First-principles data

Y2Co2Zn intermetallic (space group Immm) | PBEsol | E_f -0.3 eV per atom
Ti6NbMoCo4 intermetallic (space group I4/mmm) | LDA (remark: doubtful: it includes the strain energy of another functional's geometry) | E_f -0.3 eV per atom
Ir7NiSn2Ge2 (space group Cm) | r2SCAN | E_f 0.0 eV per atom
Ir3Rh5 intermetallic (space group P4/mmm) | optB88-vdW (remark: doubtful: it includes the strain energy of another functional's geometry) | E_f 0.0 eV per atom
Ga5AlN5P (space group Cm) | PBEsol+D3(BJ) (remark: doubtful: it includes the strain energy of another functional's geometry) | E_f -0.6 eV per atom
VMo4 (space group C2/m) | PET-MAD-S 1.6 (machine-learned potential) | E_f -0.1 eV per atom
NaSrAs (space group F-43m) | SOGGA | E_f -0.8 eV per atom
CuAsO2 (space group C2) | PBEsol | E_f -0.9 eV per atom